DFT results

Compound; Space group; System; Functional; Enthalpy relative to the Pa-3 phase [meV atom⁻¹]
seifertite (SiO2); Pbcn; at 8 GPa; BKS (force field); -375.5